Simulation summary

Calculations on Ag<sub>3</sub>In<sub>2</sub> [P-3m1, trigonal] with LDA yield an atomic volume of 20.0 Å³ per atom.
With GGA-PBEsol, we obtain for CdHg4Te5 [I-4] a modulus of rigidity (Hill average) of 14.16 GPa, a VRH-averaged elastic modulus E of 38.19 GPa, a single-crystal elastic constant C11 of 57.22 GPa, a single-crystal elastic constant C12 of 32.00 GPa, a single-crystal elastic constant C13 of 36.50 GPa and a single-crystal elastic constant C33 of 52.68 GPa. When Hg0.8Cd0.2Te (alloy, F-43m) is measured, the Young's modulus is 48.1 GPa (single crystal, (111) face, Bridgman-grown).
Calculations on MgPt<sub>4</sub>PdSb [P4/mmm, tetragonal] (+1.5% isotropic strain within the (001) plane) with HSEsol yield a calculated E<sub>gap</sub> of 0.00 eV.
With r²SCAN, we obtain for ZrNbFe<sub>2</sub>P<sub>2</sub> [Pmn2<sub>1</sub>, orthorhombic] a maximum distance from Fe to its first-shell neighbors of 2.462 angstrom.